Calculated properties

## Zr2Pd2InSb in I-42d
GGA-PBEsol results
formation energy: -0.8 eV/atom